Computed values

formula & space group & system & theory & remark & result \\
\hline
AgAu2 & Cmcm & +1% biaxial strain in the (001) plane, other dimensions held & PET-MAD-S 1.6 (machine-learned potential) & - & E_strained − E_unstrained 2.583 meV per atom; average in-plane normal stress (+ tensile, − compressive) 2.284 GPa \\
In6P5As & Pm & +2% biaxial strain in the (001) plane & GFN1-xTB (tight binding) & - & E_strained − E_unstrained 7.004 meV per atom; average in-plane normal stress (+ tensile, − compressive) 2.135 GPa \\
CsCl-type TiRu & - & uniaxially strained by +3% along [001] & DFT-LDA & doubtful & E_strained − E_unstrained 13.29 meV per atom \\
HgZnSeTe & R3m & -1% biaxial strain parallel to (10-10) & Stillinger-Weber (force field) & - & E_strained − E_unstrained 1.514 meV per atom; average in-plane normal stress (+ tensile, − compressive) -0.874 GPa \\
Cd3Se2Te & Cmc21 & uniaxially strained by -2.4% along [100] & GGA-PBEsol & - & E_strained − E_unstrained 2.297 meV per atom; applied uniaxial stress (σ > 0 for tension) -1.025 GPa \\
Zn2Ga3AlO8 & R-3m & -0.75% biaxial strain parallel to (0001) & PET-OMat-S+D3(BJ) (machine-learned potential) & - & E_strained − E_unstrained 1.338 meV per atom; average in-plane normal stress (+ tensile, − compressive) -2.808 GPa \\
Bi2Te & P-3m1 & +0.75% biaxial strain parallel to (0001) & PBE+D3 & - & E_strained − E_unstrained 0.310 meV per atom; average in-plane normal stress (+ tensile, − compressive) 0.269 GPa \\
HgGaSSe & - & 2D slab, ε_biax = +1% in plane & PET-OMat-S (machine-learned potential) & - & E_strained − E_unstrained 1.180 meV per atom; average in-plane stress (tensile positive) 0.658 N/m \\